LDA on r2SCAN+rVV10 geometries predicts that a free-standing (100)-cut membrane of rutile-structured TiO₂ (P42/mnm) comprising 6 cationic layers (2×2 cell, with 8 H2O taken up on each face per 54 Å² cell) (remark: not checked against measurements; some molecules are loosely bound and turn easily; sensitive to the arrangement of H) has a magnitude of the difference between its faces' vacuum levels of 0.02 eV.
PBEsol on r2SCAN+rVV10 geometries predicts that a free-standing (110) slab of tetragonal (P42/nmc) HfO₂ with 6 cation layers (indexed on a 3.6 × 3.6 × 5.2 Å cell, with 1 H2O taken up on each face per 26 Å² cell) (remark: not checked against measurements; it may have no barrier to the lower form; sensitive to the arrangement of H; only metastable) has a magnitude of the difference between its faces' vacuum levels of 0.03 eV.
LDA on r2SCAN+rVV10 geometries gives a free-standing (11-20) film of 6 cation layers cut from α (corundum, R-3c) Al2O3 (indexed on a 4.8 × 4.8 × 13.0 Å cell, with 1 H2O taken up on each face per 36 Å² cell) (remark: not checked against measurements; sensitive to the arrangement of H) a magnitude of the difference between its faces' vacuum levels of 0.00 eV.
PBEsol on r2SCAN+rVV10 geometries predicts that a free-standing wurtzite (P6_3mc) ZnO(101̄0) slab with 6 cation layers (2×1 cell, with 3 HF taken up on each face per 34 Å² cell) (remark: not checked against measurements; sensitive to the arrangement of H) has a magnitude of the difference between its faces' vacuum levels of 0.02 eV.
LDA on r2SCAN+rVV10 geometries predicts that a free-standing (110) film of 8 cation layers cut from polar orthorhombic (Pca21) ZrO2 (polar axis c, with 1 HCl taken up on each face per 37 Å² cell) (remark: not checked against measurements; sensitive to the arrangement of H) has a magnitude of the difference between its faces' vacuum levels of 0.00 eV.
r2SCAN on r2SCAN+rVV10 geometries predicts that a free-standing (110) slab of tetragonal (P42/nmc) Hf₀.₅Zr₀.₅O₂ with 6 cation layers (indexed on a 3.6 × 3.6 × 5.2 Å cell, Hf and Zr in alternate planes, with 3 H2O taken up on each face per 26 Å² cell) (remark: not checked against measurements; some molecules are loosely bound and turn easily; sensitive to the arrangement of H) has a magnitude of the difference between its faces' vacuum levels of 0.32 eV.
PBEsol on r2SCAN+rVV10 geometries gives a freestanding (112̄0)-oriented α-Ga₂O₃ (corundum structure, R3̄c) film 6 cation layers thick (indexed on a 5.0 × 5.0 × 13.4 Å cell, with 4 H2O taken up on each face per 39 Å² cell) (remark: not checked against measurements; some molecules are loosely bound and turn easily; sensitive to the arrangement of H) a magnitude of the difference between its faces' vacuum levels of 0.03 eV.
PBEsol on r2SCAN+rVV10 geometries gives a free-standing (10-10) film of 6 cation layers cut from wurtzite (P63mc) AlN (2×1 cell, with 2 NH3 taken up on each face per 31 Å² cell) (remark: not checked against measurements; sensitive to the arrangement of H) a magnitude of the difference between its faces' vacuum levels of 0.00 eV.